HSE06 gives Si incorporated on the Hf sublattice complexed with Si incorporated on the Hf sublattice in ferroelectric orthorhombic HfO2 (charge -1, spin 1/2, about C1 symmetry, nucleus: O with 1 Si at 1.65 Å and 2 Hf at 2.19 to 2.21 Å, 1.65 Å from the atom with the most spin) (remark: this charge is never the stable one; the electron may be partly the host's own) a ¹⁷O Fermi contact term of -71.3 MHz, an anisotropic ¹⁷O hyperfine coupling constant b (A∥ = a + 2b) of -12.0 MHz, a ¹⁷O quadrupole coupling constant of 3.31 MHz, a η_Q of 0.83, a Voronoi atomic spin population ρ of 0.072 electrons and a N_s↑ − N_s↓ in the atom's PAW sphere of 0.008 electrons.
HSE06 predicts that Hf incorporated on the Al sublattice complexed with a H interstitial in α-Al2O3 (charge +1, spin 1/2, about C1 symmetry, nucleus: O with 4 Al at 1.88 to 2.00 Å and 1 H at 2.03 Å, 2.03 Å from the atom with the most spin, mean of 2 alike) (remark: this charge is never the stable one) has a ¹⁷O Fermi contact term of -24.0 MHz, an anisotropic ¹⁷O hyperfine coupling constant b (A∥ = a + 2b) of -8.82 MHz, a ¹⁷O quadrupole coupling constant of 2.06 MHz, a η_Q of 0.49, a Voronoi atomic spin population ρ of 0.047 electrons and a N_s↑ − N_s↓ in the atom's PAW sphere of 0.003 electrons.